DFT results

- T-phase (P4mm) PbTiO3 (001) layer between two grounded Ag (001) contacts, 16 cation planes thick, ending in TiO2 below and PbO above, fcc Ag strained to fit the film, abrupt single-domain model, polarized toward the top interface: LDA on r2SCAN+rVV10 geometries (remark: not checked against measurements; the electrode is strained by up to 5.0%; sensitive to the k-mesh; a band edge is near the Fermi level in r2SCAN+rVV10, so carriers may spill into the film) out-of-plane electric field in the film (negative if it opposes the polarization) -2.7 MV/cm
- short-circuited Pd(110)/Pca2_1-Hf0.5Zr0.5O2(001)/Pd(110) heterostructure, 8 cation planes thick, ordered alloy, fcc Pd strained to fit the film, abrupt single-domain model, polarization counted from cubic fluorite: r2SCAN+rVV10 (remark: not checked against measurements; an electrode reconstructed) out-of-plane electric field in the film (negative if it opposes the polarization) 2.7 MV/cm
- wurtzite AlN(0001) film sandwiched between two Pt(111) electrodes under short-circuit boundary conditions, 8 cation planes thick, fcc Pt strained to fit the film, abrupt single-domain model, with 1/3 N added for each outermost cation at its top interface, polarized toward the top interface: TASK on r2SCAN+rVV10 geometries (remark: not checked against measurements; an electrode reconstructed) out-of-plane electric field in the film (negative if it opposes the polarization) -3.0 MV/cm
- a shorted capacitor of polar (Pca21) Hf0.5Zr0.5O2 (001) between Mo(110) electrodes, 8 cation planes thick, ordered alloy, bcc Mo strained to fit the film, abrupt single-domain model, polarization counted from cubic fluorite, with Nb in place of the metal of the electrode's first plane at its top interface, polarized toward the top interface: LDA on r2SCAN+rVV10 geometries (remark: not checked against measurements) out-of-plane electric field in the film (negative if it opposes the polarization) -1.8 MV/cm
- a shorted capacitor of wurtzite Al0.67Sc0.33N (0001) on Pt(111) and under Pd(111), 8 cation planes thick, ordered alloy with zigzag chains of the rarer cation, fcc Pt and fcc Pd strained to fit the film, abrupt single-domain model, polarized toward the top interface: TASK on r2SCAN+rVV10 geometries (remark: not checked against measurements) out-of-plane electric field in the film (negative if it opposes the polarization) -0.3 MV/cm
- shorted MFM stack of RuAl(110)/o-Hf0.5Zr0.5O2(001) (Pca21)/RuAl(110), 8 cation planes thick, ordered alloy, CsCl-type RuAl strained to fit the film, abrupt single-domain model, polarization counted from cubic fluorite, with 1/2 H added for each outermost cation at its top interface, polarized toward the top interface: TASK on r2SCAN+rVV10 geometries (remark: not checked against measurements) out-of-plane electric field in the film (negative if it opposes the polarization) 1.5 MV/cm
- a shorted capacitor of polar (Pca21) Hf0.5Zr0.5O2 (001) between Ag(111) electrodes, 8 cation planes thick, ordered alloy, fcc Ag strained to fit the film, abrupt single-domain model, polarization counted from cubic fluorite: LDA on r2SCAN+rVV10 geometries (remark: not checked against measurements) out-of-plane electric field in the film (negative if it opposes the polarization) 2.8 MV/cm
- short-circuited Mo(110)/Pca2_1-HfO2(001)/Mo(110) heterostructure, 8 cation planes thick, bcc Mo strained to fit the film, abrupt single-domain model, polarization counted from cubic fluorite, with 1/2 O added and 1/2 H added for each outermost cation at its top interface, polarized away from the top interface: LDA on r2SCAN+rVV10 geometries (remark: not checked against measurements) out-of-plane electric field in the film (negative if it opposes the polarization) 2.4 MV/cm
- Ta(001)/Pca2_1-Hf0.5Zr0.5O2(001)/Ta(001) junction in short circuit, 8 cation planes thick, ordered alloy, bcc Ta strained to fit the film, abrupt single-domain model, polarization counted from cubic fluorite: RPBE on r2SCAN+rVV10 geometries (remark: not checked against measurements) out-of-plane electric field in the film (negative if it opposes the polarization) -1.4 MV/cm
- a shorted capacitor of wurtzite Al0.67Sc0.33N (0001) between Mo(110) electrodes, 8 cation planes thick, ordered alloy with zigzag chains of the rarer cation, bcc Mo strained to fit the film, abrupt single-domain model, with 1/3 N removed and 1/3 O added for each outermost cation at its top interface, polarized toward the top interface: TASK on r2SCAN+rVV10 geometries (remark: not checked against measurements) out-of-plane electric field in the film (negative if it opposes the polarization) -1.0 MV/cm
- T-phase (P4mm) BaTiO3 (001) layer between two grounded Pt (001) contacts, 17 cation planes thick, ending in TiO2, fcc Pt strained to fit the film, abrupt single-domain model, with Nb in place of all the outermost cations at its top interface, polarized toward the top interface: TASK on r2SCAN+rVV10 geometries (remark: not checked against measurements) out-of-plane electric field in the film (negative if it opposes the polarization) 1.0 MV/cm
- P4mm PbTiO3(001) ferroelectric capacitor with RuO2-terminated SrRuO3(001) top and bottom electrodes in short circuit, 17 cation planes thick, ending in PbO, cubic perovskite SrRuO3 strained to fit the film, abrupt single-domain model, with La in place of all the outermost cations at its top interface, polarized away from the top interface: r2SCAN+rVV10 (remark: not checked against measurements; sensitive to spin; carriers spilled into the film in r2SCAN+rVV10, so barriers and fields reflect a pinned band edge, not the interface) out-of-plane electric field in the film (negative if it opposes the polarization) -2.6 MV/cm
- a shorted capacitor of polar (Pca21) Hf0.5Zr0.5O2 (001) on Ti-ended TiN(111) and under Mo(110), 8 cation planes thick, ordered alloy, rock-salt TiN and bcc Mo strained to fit the film, abrupt single-domain model, polarization counted from cubic fluorite, polarized toward the top interface: r2SCAN+rVV10 (remark: not checked against measurements) out-of-plane electric field in the film (negative if it opposes the polarization) 3.4 MV/cm
- a shorted capacitor of polar (Pca21) Hf0.5Zr0.5O2 (111) between Ru(0001) electrodes, 6 cation planes thick, ordered alloy, hcp Ru strained to fit the film, abrupt single-domain model, polarization counted from cubic fluorite, with Pt in place of the metal of the electrode's first plane at its top interface, polarized away from the top interface: r2SCAN+rVV10 (remark: not checked against measurements) out-of-plane electric field in the film (negative if it opposes the polarization) -1.8 MV/cm
- short-circuited W(110)/Pca2_1-Hf0.5Zr0.5O2(001)/W(110) heterostructure, 8 cation planes thick, ordered alloy, bcc W strained to fit the film, single domain, polarization counted from cubic fluorite, with Sn in place of all the outermost cations at its top interface, polarized toward the top interface: RPBE on r2SCAN+rVV10 geometries (remark: not checked against measurements; an interface reacted) out-of-plane electric field in the film (negative if it opposes the polarization) 3.5 MV/cm
- Ru(0001)/w-Al0.67Sc0.33N(0001)/Ru(0001) junction in short circuit, 8 cation planes thick, ordered alloy with zigzag chains of the rarer cation, hcp Ru strained to fit the film, abrupt single-domain model, with 1/3 N removed for each outermost cation at its top interface, polarized toward the top interface: TASK on r2SCAN+rVV10 geometries (remark: not checked against measurements) out-of-plane electric field in the film (negative if it opposes the polarization) -3.6 MV/cm
- a shorted capacitor of polar (Pca21) Hf0.5Zr0.5O2 (111) between Ir(111) electrodes, 6 cation planes thick, ordered alloy, fcc Ir strained to fit the film, abrupt single-domain model, polarization counted from cubic fluorite, with 1/2 O removed and 1/2 N added for each outermost cation at its top interface, polarized away from the top interface: r2SCAN+rVV10 (remark: not checked against measurements) out-of-plane electric field in the film (negative if it opposes the polarization) 2.0 MV/cm
- short-circuited Ru(0001)/Pca2_1-HfO2(111)/Ru(0001) heterostructure, 6 cation planes thick, hcp Ru strained to fit the film, abrupt single-domain model, polarization counted from cubic fluorite, with 1/2 H added for each outermost cation at its top interface, polarized away from the top interface: PBEsol on r2SCAN+rVV10 geometries (remark: not checked against measurements) out-of-plane electric field in the film (negative if it opposes the polarization) 0.6 MV/cm
- short-circuited stack of SrO-terminated SrRuO3(001) bottom electrode, tetragonal P4mm PbTiO3 (001) film and Pd(001) top electrode, 17 cation planes thick, ending in TiO2, cubic perovskite SrRuO3 and fcc Pd strained to fit the film, abrupt single-domain model, polarized away from the top interface: r2SCAN+rVV10 (remark: not checked against measurements; carriers spilled into the film in r2SCAN+rVV10, so barriers and fields reflect a pinned band edge, not the interface) out-of-plane electric field in the film (negative if it opposes the polarization) -4.1 MV/cm
- orthorhombic (Pca2_1) Hf0.5Zr0.5O2(001) ferroelectric capacitor with Ti-terminated TiN(111) electrodes at zero bias, 8 cation planes thick, ordered alloy, rock-salt TiN strained to fit the film, single domain, polarization counted from cubic fluorite, with Si in place of all the outermost cations at its top interface, polarized toward the top interface: RPBE on r2SCAN+rVV10 geometries (remark: not checked against measurements; an interface reacted) out-of-plane electric field in the film (negative if it opposes the polarization) -2.2 MV/cm
- short-circuited Ru(0001)/Pca2_1-ZrO2(111)/Ru(0001) heterostructure, 6 cation planes thick, hcp Ru strained to fit the film, abrupt single-domain model, polarization counted from cubic fluorite, with 1/2 O added and 1/2 H added for each outermost cation at its top interface, polarized away from the top interface: TASK on r2SCAN+rVV10 geometries (remark: not checked against measurements) out-of-plane electric field in the film (negative if it opposes the polarization) -0.8 MV/cm
- shorted Al0.86B0.14N thin-film capacitor (wurtzite structure, (0001) orientation) with WN(0001) electrodes terminated by nitrogen, 8 cation planes thick, ordered alloy with zigzag chains of the rarer cation, NiAs-type WN strained to fit the film, abrupt single-domain model: r2SCAN+rVV10 (remark: not checked against measurements; the electrode is strained by up to 5.5%; an electrode reconstructed) out-of-plane electric field in the film (negative if it opposes the polarization) 3.0 MV/cm
- ferroelectric orthorhombic (Pca2_1) ZrO2(001) sandwiched between short-circuited Si-terminated NiSi2(001) electrodes, 8 cation planes thick, fluorite-type NiSi2 strained to fit the film, abrupt single-domain model, polarization counted from cubic fluorite: PBEsol on r2SCAN+rVV10 geometries (remark: not checked against measurements; the electrode is strained by up to 5.8%; an electrode reconstructed) out-of-plane electric field in the film (negative if it opposes the polarization) 0.1 MV/cm
- Pt(111)/Pca2_1-Hf0.5Zr0.5O2(111)/Pt(111) junction in short circuit, 6 cation planes thick, ordered alloy, fcc Pt strained to fit the film, abrupt single-domain model, polarization counted from cubic fluorite, with 1 O added for each outermost cation at its top interface, polarized toward the top interface: RPBE on r2SCAN+rVV10 geometries (remark: not checked against measurements; an electrode reconstructed) out-of-plane electric field in the film (negative if it opposes the polarization) 4.6 MV/cm
- w-GaN(0001) capacitor with RuO2-terminated SrRuO3(001) electrodes under short-circuit boundary conditions, 8 cation planes thick, cubic perovskite SrRuO3 strained to fit the film, single domain: LDA on r2SCAN+rVV10 geometries (remark: not checked against measurements; an electrode reconstructed; an interface reacted; a band edge may be pinned at the Fermi level) out-of-plane electric field in the film (negative if it opposes the polarization) -6.0 MV/cm
- a shorted capacitor of wurtzite Al0.67Sc0.33N (0001) between Pt(111) electrodes, 8 cation planes thick, ordered alloy with zigzag chains of the rarer cation, fcc Pt strained to fit the film, abrupt single-domain model, with Nb in place of the metal of the electrode's first plane at its top interface, polarized toward the top interface: LDA on r2SCAN+rVV10 geometries (remark: not checked against measurements; an electrode reconstructed) out-of-plane electric field in the film (negative if it opposes the polarization) -1.0 MV/cm
- T-phase (P4mm) PbZr0.5Ti0.5O3 (001) layer between two grounded Au (001) contacts, 16 cation planes thick, ending in (Zr,Ti)O2 below and PbO above, ordered alloy, fcc Au strained to fit the film, abrupt single-domain model, polarized toward the top interface: RPBE on r2SCAN+rVV10 geometries (remark: not checked against measurements; sensitive to the k-mesh) out-of-plane electric field in the film (negative if it opposes the polarization) -3.3 MV/cm
- shorted Ga0.67Sc0.33N thin-film capacitor (wurtzite structure, (0001) orientation) with WN(0001) electrodes terminated by tungsten, 8 cation planes thick, ordered alloy with zigzag chains of the rarer cation, NiAs-type WN strained to fit the film, single domain: RPBE on r2SCAN+rVV10 geometries (remark: not checked against measurements; an interface reacted) out-of-plane electric field in the film (negative if it opposes the polarization) 0.0 MV/cm
- a shorted capacitor of monoclinic (P21/c) HfO2 (001) between Pt(110) electrodes, 8 cation planes thick, clamped to the polar phase's lattice, twofold axis a along the polar phase's long axis, fcc Pt strained to fit the film, abrupt single-domain model: RPBE on r2SCAN+rVV10 geometries (remark: not checked against measurements; the electrode is strained by up to 6.2%; an electrode reconstructed) out-of-plane electric field in the film (magnitude) 0.0 MV/cm
- short-circuited W(110)/Pca2_1-HfO2(001)/W(110) heterostructure, 8 cation planes thick, bcc W strained to fit the film, abrupt single-domain model, polarization counted from cubic fluorite, with 1/2 H added for each outermost cation at its top interface, polarized toward the top interface: r2SCAN+rVV10 (remark: not checked against measurements) out-of-plane electric field in the film (negative if it opposes the polarization) 1.9 MV/cm
- a shorted capacitor of wurtzite AlN (0001) between V(111) electrodes, 8 cation planes thick, bcc V strained to fit the film, abrupt single-domain model: PBEsol on r2SCAN+rVV10 geometries (remark: not checked against measurements; an electrode reconstructed) out-of-plane electric field in the film (negative if it opposes the polarization) -1.6 MV/cm
- a shorted capacitor of polar (Pca21) Hf0.5Zr0.5O2 (001) between Nb(001) electrodes, 8 cation planes thick, ordered alloy, bcc Nb strained to fit the film, abrupt single-domain model, polarization counted from cubic fluorite: LDA on r2SCAN+rVV10 geometries (remark: not checked against measurements) out-of-plane electric field in the film (negative if it opposes the polarization) -1.5 MV/cm